According to r2SCAN+rVV10, a substrate-free film of 11 cation layers cut parallel to (11-20) from a wurtzite-type GaN crystal (P63mc) (nothing adsorbed on either face) (remark: not checked against measurements) has a σ_surf along the 5.19 Å cell vector (tension-positive convention) of -0.83 N/m, a surface stress σs perpendicular to the 5.19 Å cell vector (negative if compressive) of -0.76 N/m and an absolute shear surface stress along the 5.19 Å lattice vector of 0.01 N/m.